{"formula": "CuS₂ on a diamond (110) substrate", "xc": "r2SCAN with HSE06 band edges", "remark": "this method failed its lab check", "barrier height ΦBn [eV]": 3.38, "barrier height ΦBp [eV]": 1.92}
{"formula": "P-6m2 WN(0001) on P2/c ScNbO4(110)", "xc": "r2SCAN+rVV10 with HSE06 band edges", "remark": "this method failed a lab check: a barrier's change between two metals on one substrate", "barrier height ΦBn [eV]": 0.78, "barrier height ΦBp [eV]": 4.36}
{"formula": "TiN(001) on Sr-ended SrZrO3(010) (orthorhombic perovskite structure)", "xc": "r2SCAN+rVV10 with HSE06 band edges", "barrier height ΦBn [eV]": 0.57}
{"formula": "Cu(111) on Ta2O5(111) (B-type pentoxide structure)", "xc": "r2SCAN+rVV10 with HSE06 band edges", "barrier height ΦBn [eV]": 0.97}
{"formula": "VAu₂ on a 4H-SiC (0001) substrate", "xc": "r2SCAN with HSE06 band edges", "remark": "this method failed its lab check", "barrier height ΦBn [eV]": 1.68, "barrier height ΦBp [eV]": 1.45}
{"formula": "Cu₂As on a ZnO (0001) substrate", "xc": "r2SCAN with HSE06 band edges", "remark": "this method failed its lab check", "barrier height ΦBn [eV]": -0.11, "barrier height ΦBp [eV]": 2.60}
{"formula": "a-Ti₀.₉Sc₀.₁O₁.₉₅/Ge interface", "xc": "r2SCAN with hybrid band edges", "remark": "a learned potential made the glass; this method failed its lab check", "electron tunneling barrier [eV]": 1.274, "hole tunneling barrier [eV]": 2.876}
{"formula": "ZrGa₂ on an AlGaSb₂ (001) substrate", "xc": "r2SCAN with HSE06 band edges", "remark": "this method failed its lab check", "barrier height ΦBn [eV]": 0.52, "barrier height ΦBp [eV]": 0.33}